Computed values

crystal; symmetry; case; theory; remark; lowest phonon resonance frequency (sharp or broad resonance) in the scattering phase shifts [THz]
zinc-blende BP; F-43m; Al on B's site, neutral; PBEsol (partly with r2SCAN force constants) + T-matrix; not checked against measurements; 5.6